Computed values

AgHgSc2Au4Si4 (Imm2)
functional: hybrid DFT (HSE06)
formation energy: -0.34 eV per atom

ZrHf2Te3H6 (Cm)
functional: DFT (r2SCAN)
formation energy: -0.62 eV per atom

Y2CN2O2 (P63/mmc)
functional: DD-RSH-CAM
calculated smallest direct gap: 6.295 eV

Al2Ag4La (I4/mmm)
functional: PET-OMat-S (machine-learned potential)
remark: without LO-TO splitting
highest zone-center phonon frequency: 324 cm⁻¹

Al2CaTe4 (I422)
functional: BEEF-vdW
lowest optical phonon at the zone centre (negative if imaginary): 43.19 cm⁻¹

AgFrF5 (C2/m)
functional: PET-MAD-S 1.6 (machine-learned potential)
remark: without LO-TO splitting
highest zone-center phonon frequency: 612 cm⁻¹

Li2ZnSi (F-43m)
functional: RPA@r²SCAN
formation energy: -0.27 eV per atom

AuPt2Ru (P4/mmm)
functional: PBEsol+DMFT
largest lasting moment of a d shell in the paramagnet: 0.322 μB
largest instantaneous moment of a d shell: 1.622 μB
mass enhancement of the quasiparticles: 1.162

HfZrB2 (P4/mmm)
functional: DFT (LDA)
formation energy: -0.40 eV per atom

Na2TlInI4 (P2/m)
functional: DFT (LDA)
remark: doubtful
mean electron effective mass: 0.30 electron masses

HgCdCuAs2O8 (P1)
functional: r²SCAN+D3(BJ)
remark: doubtful
hole mass (harmonic mean over directions): 2.451 m_e

BiAuO4 (I-4)
functional: DFT (r2SCAN)
calculated band gap: 0.53 eV

W2Mo2Se7S (Cm), -1.5% strain applied along the [001] axis
functional: GFN1-xTB (tight binding)
remark: doubtful: it relaxed to a cell whose proportions differ from the given one's by over 8%
volume: 18.8 Å³ per atom

Ag4SiGeSe6 (Cm), constrained to the Ag4SiGeS6 lattice
functional: revTPSS
density of states within about 0.4 eV of the Fermi level: 0.076 states/eV per atom

NiCu3 (P63/mmc)
functional: hybrid DFT (HSE06)
density of states within about 0.2 eV of the Fermi level: 0.293 states/eV per atom

L12 FeNi3 (Pm-3m), -2% strain applied along the [110] axis
functional: DFT-PBEsol
density of states within about 0.2 eV of the Fermi level: 0.741 states/eV per atom
mean Fermi velocity: 2.967 10⁵ m/s
spin polarisation near the Fermi level: -57.66 %
largest spin moment on one atom: 2.854 μB
energy relative to the unstrained cell: 4.222 meV/atom
uniaxial stress, positive in tension: -6.776 GPa
observed: unstrained FeNi3 (Cu3Au type, Pm-3m): ordered moment 2.97 μB (for Fe, ordered, neutron diffraction)

PtGaAgZn (P4mm)
functional: vdW-DF3-opt2
remark: doubtful
mean Fermi velocity: 8.969 10⁵ m/s

HgCd3Te4 (Pmm2)
functional: DFT-PBEsol
lowest optical phonon at the zone centre (negative if imaginary): 23.58 cm⁻¹

AlInCuLiTe4 (I-4)
functional: DFT (r2SCAN)
calculated band gap: 1.53 eV

gallium oxide (Ga2O3) (Pbcn), ε_biax = +1% in the (010) plane
functional: TASK
calculated smallest direct gap: 4.381 eV
observed: unstrained Ga2O3 (β, C2/m): smallest direct gap 4.9 eV (ARPES)

ZrSnPtS6 (P3m1), +0.75% shear strain between [1-100] and [0001]
functional: r²SCAN+D3(BJ)
energy relative to the unstrained cell: 0.045 meV/atom
shear stress: 0.089 GPa

GaPtBa (P-6m2)
functional: DFT-PBEsol
resistivity at 300 K: 38.2 μΩ cm

SnAgCsCl6 (P312)
functional: PET-OMat-S (machine-learned potential)
formation energy: -1.30 eV per atom

Au2Zr (I4/mmm)
functional: DFT-PBEsol
remark: without LO-TO splitting
highest zone-center phonon frequency: 191 cm⁻¹